Task: estimate the DD-RSH-CAM result for a W_Ga center in ordered Ga0.25Al0.75P (P-43m, #215) (ordered alloy).
Answer: emission width at 300 K (hole capture at charge 0) 0.26 eV

Q: What does HSE06 give for vanadium (V, which isn't a vacancy) on Al's site in CuAu-ordered GaAlAs2 (P-4m2) (an ordered alloy) (remark: this method missed its lab check on levels)?
A: The emission width at 300 K (hole capture at charge -1) is 0.24 eV.

Q: What does HSE06 give for a Pd_i center in zirconium(IV) silicate (I41/amd, #141) (remark: a lower state may be missing; this method missed its lab check on levels)?
A: The emission width at 300 K (hole capture at charge 0) is 0.71 eV.

Q: What does HSE06 give for a Pb_Zn center in ordered Mg0.125Zn0.875Se (F-43m, #216) (ordered alloy, Wyckoff position 4b, coordinated by 4 Se at an average distance of 2.47 Å)?
A: The emission width at 300 K (electron capture at charge +1) is 0.31 eV.

Q: What does DD-RSH-CAM give for Sc on Al's site in Al7BN8 (Cm) (an ordered alloy, on the 4b site with 4 N neighbours at a mean 1.90 Å)?
A: The emission width at 300 K (hole capture at charge -1) is 0.77 eV.